r²SCAN run on SrMg4Zn [Pmma], neutral Mg on the Sr site, 48-atom cell finished: mean outward NN displacement Δr around the defect = -0.087 Å, maximum host-atom displacement Δr_max = 0.167 Å
r2SCAN+rVV10 run on Ti5Si3 [P63/mcm], Li substituting for Ti (15-fold site), 1 in 20 finished: density of states within about 0.4 eV of the Fermi energy = 0.620 states/eV per atom
r2SCAN+SOC run on ZrPd4Zn5 [P4/mmm], (110) facet, 8.7 Å film (remark: doubtful: it includes the strain energy of another functional's geometry) finished: surface formation energy = 1.39 J/m²
vdW-DF2 run on germanium(IV) nitride (Ge3N4) [I41/amd], B dopant on a Ge site (4-fold site), 1 in 12 finished: substitution energy E_sub = 1.81 eV
HSE run on Pd11In5 [P2/m], neutral Pd vacancy (site 6 of 7), 32-atom cell, In-rich (remark: doubtful: it includes the strain energy of another functional's geometry) finished: energy of formation = 0.46 eV
r2SCAN+SOC run on Sc4CuC2Sb [P-6m2], As substituting for Sb, 1 in 4 finished: density of states within about 0.4 eV of the Fermi energy = 0.492 states/eV per atom
TM run on W2IrRh, (110) slab, about 8 Å thick, with Cu for the outermost Rh finished: work function Φ = 4.58 eV
GGA-PBEsol run on LiCd2GaSeS3 [Cm] finished: density = 4.276 g/cm3, mean nearest-neighbor separation = 2.388 Å, lattice parameter a = 8.179 Å, lattice constant b = 8.194 Å, c-axis length = 6.846 Å, conventional unit cell angle β = 126.2 °
r²SCAN run on Ba2Sr2Cu [P4/mmm] finished: lattice parameter a = 6.272 Å, c-axis length = 6.407 Å
HSE run on L12 Pt3Sn [Pm-3m], Ga substituting for Sn, 1 in 8 finished: substitution energy E_sub = -0.22 eV
r²SCAN run on LiIn5S4Se4 [P-42m] finished: formation energy from the elements = -0.82 eV atom⁻¹
PET-OMat-S (machine-learned potential) run on Sc4Hf5ZrCo4 [P1] finished: formation energy from the elements = -0.25 eV atom⁻¹